compound, system, functional, remark, result
hydroxylated alpha-phase Al2O3 (0001) with 15.3 × 10¹⁴ bridging OH groups per cm², "surface O atom (bonded to 2 Al, and to Hf of the adsorbate; level with the adsorbate-free surface's top heavy atom; one of 3 alike) beside the adsorbed product of the step O-H* + (O)2HfCl2* → (O)3HfCl* + HCl (earlier: HfCl4 binds at O-H and loses Cl as HCl, then the grafted group loses Cl as HCl to another O-H), at a coverage of 0.73/nm²", r²SCAN ΔSCF on r²SCAN+rVV10 geometries, "its lab check passed, but had no case like this; the product may have lower forms", oxygen 1s ionisation energy referred to the adsorbate-free surface's vacuum level after calibration against a single measured line 534.33 eV; ΔBE(O 1s) vs. the substrate peak 0.09 eV; initial-state component of the O 1s binding energy shift with respect to the substrate line 0.12 eV; O 1s core-level shift from the substrate line (final-state part only) -0.03 eV
(0001) surface of α-quartz (SiO2) with 9.7 geminal silanol groups per nm², "O atom (in CH2O; bonded to C, and to Si of the surface; accepting an H bond from O) of reacted HCHO (turned into CH3O2 (with OH from the slab, on Si)), at a coverage of 0.70/nm²", r²SCAN ΔSCF on r²SCAN+rVV10 geometries, "its lab check passed, but had no case like this; other products may be lower", oxygen 1s ionisation energy referred to the adsorbate-free surface's vacuum level after calibration against a single measured line 538.25 eV; ΔBE(O 1s) vs. the substrate peak 0.24 eV; initial-state component of the O 1s binding energy shift with respect to the substrate line 0.20 eV; O 1s core-level shift from the substrate line (final-state part only) 0.04 eV
hydroxylated (-111) surface of monoclinic HfO2 with 2.3 terminal and 2.3 bridging OH groups per nm², "surface O atom (bonded to 3 Hf, and to Mo of the adsorbate; 1.1 Å below the adsorbate-free surface's top heavy atom) beside intact adsorbed MoO2Cl2, at a coverage of 0.76/nm²", r²SCAN ΔSCF on r²SCAN+rVV10 geometries, "its lab check passed, but had no case like this", oxygen 1s ionisation energy referred to the adsorbate-free surface's vacuum level after calibration against a single measured line 535.49 eV; ΔBE(O 1s) vs. the substrate peak 0.28 eV; initial-state component of the O 1s binding energy shift with respect to the substrate line 0.42 eV; O 1s core-level shift from the substrate line (final-state part only) -0.14 eV
hydroxylated monoclinic ZrO2 (-111) facet with 4.5 μ-OH groups per nm², "surface O atom (bonded to 2 Zr, and to Si of the adsorbate; 0.3 Å below the adsorbate-free surface's top heavy atom) beside the adsorbed product of the step O-H* + SiMe3(NMe2) → O-SiMe3* + HNMe2, at a coverage of 0.75/nm²", HSE06 ΔSCF on r²SCAN+rVV10 geometries, "its lab check passed, but had no case like this; the product may have lower forms", oxygen 1s ionisation energy referred to the adsorbate-free surface's vacuum level after calibration against a single measured line 535.37 eV; ΔBE(O 1s) vs. the substrate peak 0.74 eV
"bare cubic TaN(100), distorted", "O atom (in OH; bonded to H, and to Ta of the surface) of reacted acetic acid (split into C2H3O (on Ta) and OH (on Ta)), coverage 0.65 per nm²", r²SCAN ΔSCF on r²SCAN+rVV10 geometries, "its lab check passed, but had no case like this; the thin slab distorts; the surface is metastable, as it has a lower form; the slab is probably too thin, so it may be 0.4 eV off; other products may be lower", "O 1s BE (vs. E_F, one-point calibration to experiment) 531.41 eV"
amorphous HfO2 between Ti3AlC(001) electrodes, O atom (bonded to 3 Hf at 1.98 to 2.27 Å; 4.3 Å into the amorphous HfO2 from the electrode's outer plane) in a stack, PBEsol ΔSCF on r²SCAN geometries, atoms' shifts narrowly missed their lab check; one small model of the interface; the stack's own moments are left out; the oxide's binding energies are probably too high, "O 1s BE (vs. E_F, calibrated to one measured line) 531.14 eV"
Si(100)-(2×1) with the dangling bond of every dimer atom saturated by one Cl, "O atom (in O4Ru; bonded to Ru, and to 2 Si of the surface; O-Ru 2.26 Å, O-surface Si 1.65 to 1.72 Å; one of 2 alike) of reacted RuO4 (split into Ru (on Si) and 4 × O (on Si)), at a coverage of 0.85/nm²", PBEsol ΔSCF on r²SCAN+rVV10 geometries, "its lab check passed, but had no case like this; other products may be lower; less sure, as electrons probably drifted into a level that the hole pulls down", oxygen 1s ionisation energy referred to the adsorbate-free surface's vacuum level after calibration against a single measured line 537.40 eV
(010)-oriented monoclinic HfO2 between two (001)-oriented TiN electrodes with O added at an areal density of 3.7 nm⁻², O atom (bonded to 2 Ti at 1.80 to 2.65 Å and 1 Hf at 1.96 Å; bonded to the added Ti; 1.8 Å into the monoclinic HfO2(010) from the electrode's outer plane) at Ti on Hf's site (3.2 Å into the monoclinic HfO2(010) from the electrode's outer plane) in a stack, PBEsol ΔSCF on r²SCAN geometries, atoms' shifts narrowly missed their lab check; one small model of the interface; the oxide's binding energies are probably too high, "O 1s BE (vs. E_F, calibrated to one measured line) 529.89 eV"
bare Ir(111), "O atom (bonded to Mo) of intact adsorbed MoO2Cl2, coverage 0.98 per nm²", r²SCAN ΔSCF on r²SCAN+rVV10 geometries, "its lab check passed, but had no case like this; partly dissociated, with a bond stretched by over 18%; at best metastable, as a reacted form is lower", "O 1s BE (vs. E_F, one-point calibration to experiment) 529.48 eV"
monoclinic HfO2(010) between Mo(110) electrodes, O atom (bonded to 4 Hf at 2.12 to 2.40 Å; 4.1 Å into the monoclinic HfO2(010) from the electrode's outer plane) in a stack, LAK ΔSCF on r²SCAN geometries, atoms' shifts narrowly missed their lab check; one small model of the interface; the oxide's binding energies are probably too high, "O 1s BE (vs. E_F, calibrated to one measured line) 531.00 eV"
"TiN(111), with a full layer of O in the places of the next N, and H on one O in three", "surface O atom (bonded to 3 Ti, and to Hf of the adsorbate; 0.1 Å above the adsorbate-free surface's top heavy atom) beside intact adsorbed Hf(OMe)4, coverage 1.08 per nm²", PBEsol ΔSCF on r²SCAN+rVV10 geometries, "its lab check passed, but had no case like this; an idealized termination", "O 1s BE (vs. E_F, one-point calibration to experiment) 531.03 eV"
"hydroxylated wurtzite ZnO(0001), with 5.6 bridging OH per nm²", "surface O atom (bonded to H and Zn, and to Zr of the adsorbate; donating an H bond to O; 0.6 Å above the adsorbate-free surface's top heavy atom) beside the adsorbed product of the step O-H* + ZrCl4 → O-ZrCl3* + HCl, coverage 0.92 per nm²", PBEsol ΔSCF on r²SCAN+rVV10 geometries, "its lab check passed, but had no case like this; the slab has an unscreened polarization field; the slab's own field lowers the top's lines by roughly 0.2 eV against the substrate's; the product may have lower forms", oxygen 1s ionisation energy referred to the adsorbate-free surface's vacuum level after calibration against a single measured line 534.19 eV; ΔBE(O 1s) vs. the substrate peak 0.66 eV
bare Ru(0001) surface, "O atom (in CHO2; bonded to C, and to Ru of the surface) of reacted HCOOH (split into CHO2 (on Ru) and H (on Ru)), at a coverage of 0.99/nm²", RPBE ΔSCF on r²SCAN+rVV10 geometries, other products may be lower, "O 1s BE (vs. E_F, one-point calibration to experiment) 531.06 eV"
bare a-InGaZnO4, "surface O atom (bonded to Ga, Zn and In, and to In of the adsorbate; 1.9 Å below the adsorbate-free surface's top heavy atom) beside intact adsorbed In(NMe2)3, at a coverage of 0.86/nm²", r²SCAN ΔSCF on r²SCAN+rVV10 geometries, "its lab check passed, but had no case like this; one small patch, and a learned potential made the glass", oxygen 1s ionisation energy referred to the adsorbate-free surface's vacuum level after calibration against a single measured line 536.04 eV; ΔBE(O 1s) vs. the substrate peak 0.00 eV; initial-state component of the O 1s binding energy shift with respect to the substrate line 0.08 eV; O 1s core-level shift from the substrate line (final-state part only) -0.08 eV
Mo(110) with half a monolayer of O adsorbed at three-fold hollows in a (2×1) pattern, "O atom (bonded to C, and to 2 Mo of the surface) of intact adsorbed EtCOOH, at a coverage of 0.89/nm²", PBEsol ΔSCF on r²SCAN+rVV10 geometries, "its lab check passed, but had no case like this", "O 1s BE (vs. E_F, one-point calibration to experiment) 532.94 eV"
hydroxylated anatase TiO2(001) slab with 4.7 terminally bound OH per nm² of surface, "surface O atom (bonded to Ti, and to Hf of the adsorbate; 0.2 Å below the adsorbate-free surface's top heavy atom) beside the adsorbed product of the step O-H* + HfCl4 → O-HfCl3* + HCl, at a coverage of 0.78/nm²", r²SCAN ΔSCF on r²SCAN+rVV10 geometries, "its lab check passed, but had no case like this; the real surface's full reconstruction is left out; the product may have lower forms", oxygen 1s ionisation energy referred to the adsorbate-free surface's vacuum level after calibration against a single measured line 535.67 eV; ΔBE(O 1s) vs. the substrate peak 0.02 eV; initial-state component of the O 1s binding energy shift with respect to the substrate line -0.39 eV; O 1s core-level shift from the substrate line (final-state part only) 0.41 eV